{"formula": "tetragonal Ti₃Ru₂Ga intermetallic", "sg": "P4/mmm, #123", "xc": "r2SCAN meta-GGA", "density [g/cm³]": 7.788, "mean distance to the nearest neighbour [Å]": 2.655, "lattice constant a [Å]": 3.101, "lattice constant c [Å]": 9.211, "mean distance from the Ru site to its 8 nearest neighbours [Å]": 2.652}
{"formula": "trigonal AsSI (arsenic sulfoiodide)", "sg": "P3m1, #156", "xc": "HSE06+D3", "density [g/cm³]": 4.803, "mean distance to the nearest neighbour [Å]": 2.645, "lattice constant a [Å]": 3.778, "lattice constant c [Å]": 6.542, "mean distance from the As site to its 3 nearest neighbours [Å]": 2.498}
{"formula": "RuGe", "sg": "Pm-3m", "xc": "r2SCAN meta-GGA", "density [g/cm³]": 10.57, "mean distance to the nearest neighbour [Å]": 2.607, "lattice constant a [Å]": 3.010, "mean distance from the Ge site to its 8 nearest neighbours [Å]": 2.607}
{"formula": "tetragonal PtCoSi (platinum cobalt silicide)", "sg": "P4/nmm, #129", "xc": "r2SCAN meta-GGA", "density [g/cm³]": 12.43, "mean distance to the nearest neighbour [Å]": 2.295, "lattice constant a [Å]": 3.575, "lattice constant c [Å]": 5.900, "mean distance from the Co site to its 12 nearest neighbours [Å]": 2.528}
{"formula": "tetragonal CaLa₂Mg intermetallic", "sg": "P4mm, #99", "xc": "r2SCAN meta-GGA", "density [g/cm³]": 4.026, "mean distance to the nearest neighbour [Å]": 3.522, "lattice constant a [Å]": 3.758, "lattice constant c [Å]": 9.994, "mean distance from the Mg site to its 8 nearest neighbours [Å]": 3.474}
{"formula": "cubic Lu₂B (lutetium boride)", "sg": "Fm3̄m, #225", "xc": "DFT (PBEsol)", "density [g/cm³]": 10.27, "mean distance to the nearest neighbour [Å]": 2.666, "lattice constant a [Å]": 6.157, "mean distance from the Lu site to its 3 nearest neighbours [Å]": 2.666}
{"formula": "cubic Li₃NbTe₄ (lithium niobium telluride)", "sg": "P4̄3m, #215", "xc": "r2SCAN meta-GGA", "density [g/cm³]": 3.546, "mean distance to the nearest neighbour [Å]": 2.692, "lattice constant a [Å]": 6.636, "mean distance from the Li site to its 4 nearest neighbours [Å]": 2.801}
{"formula": "monoclinic ordered Ba₀.₅Sr₁.₅MgSb₁.₅As₀.₅", "sg": "Cm, #8", "xc": "r2SCAN meta-GGA", "density [g/cm³]": 4.316, "mean distance to the nearest neighbour [Å]": 2.994, "lattice constant a [Å]": 17.44, "lattice constant b [Å]": 4.689, "lattice constant c [Å]": 8.366, "β of the conventional cell [°]": 90.18}
{"formula": "hexagonal LuPt₂Al₃ intermetallic", "sg": "P6/mmm, #191", "xc": "r2SCAN meta-GGA", "density [g/cm³]": 10.50, "mean distance to the nearest neighbour [Å]": 2.672, "lattice constant a [Å]": 5.308, "lattice constant c [Å]": 4.186, "mean distance from the Lu site to its 18 nearest neighbours [Å]": 3.275}
{"formula": "Ni2CuGa3", "sg": "P-3m1", "xc": "r2SCAN meta-GGA", "density [g/cm³]": 8.799, "mean distance to the nearest neighbour [Å]": 2.501, "lattice constant a [Å]": 4.106, "lattice constant c [Å]": 5.043, "mean distance from the Ga site to its first shell of neighbours [Å]": 2.650}
{"formula": "cubic Cs₂ZnSnCl₆ (cesium zinc tin chloride)", "sg": "Fm3̄m, #225", "xc": "HSE06 hybrid DFT", "density [g/cm³]": 3.687, "mean distance to the nearest neighbour [Å]": 2.777, "lattice constant a [Å]": 10.61, "mean distance from the Zn site to its 6 nearest neighbours [Å]": 2.494}
{"formula": "Cd2SiO4", "sg": "C2/m", "xc": "HSE06 hybrid DFT", "density [g/cm³]": 6.913, "mean distance to the nearest neighbour [Å]": 1.893, "lattice constant a [Å]": 10.46, "lattice constant b [Å]": 2.950, "lattice constant c [Å]": 5.589, "β of the conventional cell [°]": 118.0}
{"formula": "KNaSe6At2", "sg": "R3", "xc": "r2SCAN meta-GGA", "density [g/cm³]": 3.986, "mean distance to the nearest neighbour [Å]": 2.730, "lattice constant a [Å]": 7.070, "lattice constant c [Å]": 27.60, "mean distance from the Se site to its first shell of neighbours [Å]": 2.466}
{"formula": "tetragonal Mg₂ScAg intermetallic", "sg": "P4/mmm, #123", "xc": "r2SCAN meta-GGA", "density [g/cm³]": 4.060, "mean distance to the nearest neighbour [Å]": 2.960, "mean distance from Sc to its 8 nearest neighbours [Å]": 3.054, "mean distance from Ag to its 8 nearest neighbours [Å]": 3.054}
{"formula": "rhombohedral CaZn₂SeO₆", "sg": "R3, #146", "xc": "r2SCAN meta-GGA", "density [g/cm³]": 5.216, "mean distance to the nearest neighbour [Å]": 1.890, "lattice constant a [Å]": 5.210, "lattice constant c [Å]": 14.05, "mean distance from the Se site to its 6 nearest neighbours [Å]": 1.813}
{"formula": "tetragonal Ag₅InSb (silver indium antimonide)", "sg": "P4/mmm, #123", "xc": "r2SCAN meta-GGA", "density [g/cm³]": 9.002, "mean distance to the nearest neighbour [Å]": 2.879, "lattice constant a [Å]": 4.290, "lattice constant c [Å]": 7.778, "mean distance from the Ag site to its first shell of neighbours [Å]": 2.960}